Crystal & Symmetry & Method & Rms displacement along one axis at 298 K (K) [Å] & Rms displacement along one axis at 298 K (Cu) [Å] & Rms displacement along one axis at 298 K (Cl) [Å] \\
\hline
sanguite (KCuCl3) & #14 & r2SCAN & 0.174 & 0.153 & 0.158 \\